DFT results

hydroxylated α-cristobalite SiO2(101) (single silanols, 4.9 OH/nm²), band of the O-H stretch of weakly hydrogen-bonded OH bonded to Si (the lower in wavenumber of 2 such; 2 modes per cell) at the reacting site before the step O-H* + SiPh(OMe)3 → O-SiPh(OMe)2* + MeOH, 1.6 nm² cell | DFT-PBEsol (remark: not checked against measurements; rough, from few k-points) | IR intensity per cell summed over both in-plane directions: 1100 km/mol
a-Si3N4 surface (4.3 NH2 nm⁻², 4.3 NH nm⁻²), band of the scissor of NH2 bonded to Si (4 modes per cell) at the reacting site after the step N-H* + SiMe3(NMe2) → N-SiMe3* + HNMe2, 1.2 nm² cell | DFT-PBEsol (remark: not checked against measurements; one small patch, and a learned potential made the glass; the product may have lower forms; rough, from few k-points) | IR intensity per cell summed over both in-plane directions: 110 km/mol